Computed values

compound & symmetry & system & theory & remark & result \\
\hline
hexagonal La2O3 & P-3m1 & Zn on La's site, charge 0, spin 1/2, about Cs symmetry, nucleus: O with 5 La at 2.70 to 2.80 Å and 3 O at 2.97 to 3.11 Å, with the most spin & HSE06 & a lower, rearranged state exists & Fermi contact hyperfine coupling a$_{iso}$ of ¹⁷O -39.6 MHz; axial component of the ¹⁷O hyperfine tensor, (A∥ − A$_{iso}$)/2 -126 MHz; nuclear quadrupole coupling constant of ¹⁷O -16.0 MHz; quadrupole asymmetry parameter 0.01; local spin population from Voronoi analysis 0.890 electrons; s-orbital spin population in the atom's PAW sphere 0.012 electrons \\
the gas-phase oxidative addition Ru(CH3)Cp(CO) + CH4 → RuH(CH3)2Cp(CO) & - & - & PW6B95-D3(BJ)//ωB97X-D3(BJ) & the same calculation in ωB97M-V missed its lab check on activation energies; one step's saddle wasn't found in DFT & 298 K enthalpy of the transition structure for elementary step 2 of 2 on the singlet PES relative to infinitely separated reactants 21.1 kJ/mol \\
amorphous In-Ga-Zn oxide (In:Ga:Zn = 2:3:1) & - & Ga atom (bonded to 5 O; 3.78 Å from the defect) at interstitial H (charge -1; as H on metal; nearest metals Zn at 1.7 Å, Zn at 2.0 Å, In at 2.4 Å, In at 2.8 Å and Ga at 3.6 Å) & r2SCAN & such values missed their lab check; a learned potential made the glass; usually not the lowest form at this charge; includes a lasting rearrangement of the glass & ⁷¹Ga quadrupole coupling constant (C_Q) -12.4 MHz; η (EFG) 0.34 \\
am-In$_{2}$O$_{3}$ & - & O atom (bonded to 4 In at 2.08 to 2.29 Å) (the higher in coupling of 2 such), pristine structure from quench run 6 & HSE06 on r2SCAN geometries & such values missed their lab check; a learned potential made the glass & ¹⁷O C_Q 2.39 MHz \\
Sc-substituted wurtzite ZnO (cation-site fraction 12.5%) with compensating cation vacancies (cation-site fraction 6.25%) & - & σ = 0, single SQS configuration, Zn$_{39}$Sc$_{6}$O$_{48}$ & r2SCAN & not checked against measurements & static dielectric constant perpendicular to c at fixed strain 8.70; ε$_{33}$^S (static) 11.23 \\
rearranged form of bare β-Si3N4(0001) & - & one impact of a neutral 50 eV Ar atom, incident along the normal, aimed at a point 0.1 Å from the highest atom, which is N, on a line that passes 0.10 Å from N at the top and 1.47 Å from Si 0.6 Å below the top, slab at 0 K, at the moment of the greatest force on the projectile & r2SCAN molecular dynamics & the slab is thin for this impact; one trajectory, not a mean & projectile depth coordinate measured from the host's highest atom (positive into the solid) -0.77 Å \\
Ni(CO) on the Si-terminated (111) surface of NiSi$_{2}$ precovered with 15.6 Ni/nm² & - & lateral cell area: 1.15 nm² & optB88-vdW//rev-vdW-DF2 & the same calculation in rev-vdW-DF2 missed its lab check on clean surfaces & formation energy (reference phases: Ni(s), CH$_{4}$(g), H$_{2}$O(g), H$_{2}$(g)) 1.39 eV; ΔΔE_ads vs. clean surface (positive = weaker binding) 0.50 eV \\
amorphous GaZnO_x (Ga/Zn = 2/1) & - & Ga atom (bonded to 5 O at 1.89 to 1.96 Å), pristine structure from quench run 6 & HSE06 on r2SCAN geometries & such values missed their lab check; a learned potential made the glass & ⁷¹Ga quadrupole coupling constant (C_Q) -8.2 MHz \\
reaction Cu(hfac)(vtms)* + O* → Cu(vtms)* + CF3C(O)2CHC(CF3)O* on Cu(111) & - & hfac: hexafluoroacetylacetonate, vtms: vinyltrimethylsilane, SiC5H12 & RPBE//rev-vdW-DF2 & only an estimate, as no saddle converged & activation energy relative to the separately adsorbed reactants 1.20 eV \\
Au impurity at the bcc-Mo Σ13(510)[001] STGB & - & 1 solute atom per 0.76 nm² & RPBE & the same calculation in r2SCAN missed its lab check & segregation energy at the preferred site with respect to the substitutional position in bulk Mo (negative = exothermic) -1.29 eV \\
Ge–O bond cleavage of the Ge(GeH$_{3}$)(OH)$_{2}$–OGeH$_{3}$ cluster (native GeOx model) by HF in water & - & 3 extra explicit H2O, [etchant] = 1 M, associative pathway & ωB97M-V/SMD//B3LYP-D4 & this method missed its lab check; the change with temperature is unreliable & Gibbs free energy barrier at 80 °C (largest rise from the reactants or any preceding minimum) 64.8 kJ/mol; log10(k$_{Eyring}$/s⁻¹) per bond at 80 °C with 1 mol/L etchant 3.3 \\
cyclo[CCCH$_{2}$CH$_{2}$CCCH$_{2}$CH$_{2}$]_ad + O_ad → cyclo[CCCH$_{2}$CH$_{2}$CCCH$_{2}$CH]_ad + OH_ad on the (100) surface of Ir & - & - & r2SCAN+rVV10//rev-vdW-DF2 & the same calculation in rev-vdW-DF2 missed its lab check & activation energy relative to the separately adsorbed reactants 1.10 eV \\
Sc$_{2}$O$_{3}$ in non-crystalline form & - & reaction Sc-O + HF → Sc-F + H-O of one molecule with one Sc-O bond, one site picked for a low TS, d(Sc–O) = 2.18 Å, CN(attacked Sc) = 7 O, CN(leaving O) = 4 Sc, ∠Sc–O–Sc = 98°, 104°, 143° to the bond & r2SCAN on r2SCAN+rVV10 geometries & the same calculation in r2SCAN+rVV10 missed its lab check on reaction energies; a learned potential made the glass; other bonds change too; the search is unsure in glasses with a metal; the molecule falls apart with no barrier; the attacked bond doesn't fully break & reaction energy relative to the gas-phase molecule and the pristine glass (negative = exothermic) -1.10 eV \\
NbN & P-6m2 & diffusion of interstitial carbon, C on the N site with that atom kicked out in the ground state, at the highest saddle point for 3D diffusion, where C has 3 Nb and 4 N neighbors & r2SCAN & rough, from a coarse k-mesh & V$_{rel}$ 11.3 Å3 \\
Si dangling bond back-bonded to three O atoms near the SiO$_{2}$/Si(110) interface & - & 4.3 Å into the amorphous SiO2 from interface 2, total charge 0, reaction: Si• + H2O → Si-OH + H & r2SCAN+rVV10 & one path at one site in one model; an end point may not be fully relaxed; the climb out of an intermediate well exceeds this barrier; more than one step, with one saddle converged; not checked against measurements & E$_{a}$,fwd 0.13 eV \\
gaseous NiCl2(py) & - & name: dichloro(pyridine)nickel & G0W0@ωB97X-D3(BJ)//ωB97X-D3(BJ) & not checked against measurements & BE of occupied level 31 (levels counted from the highest, degeneracies grouped) 17.3 eV; BE of occupied level 32 (levels counted from the highest, degeneracies grouped) 18.9 eV; BE of occupied level 33 (levels counted from the highest, degeneracies grouped) 21.6 eV; BE of occupied level 34 (levels counted from the highest, degeneracies grouped) 23.6 eV; BE of occupied level 35 (levels counted from the highest, degeneracies grouped) 25.3 eV; BE of occupied level 36 (levels counted from the highest, degeneracies grouped) 26.4 eV \\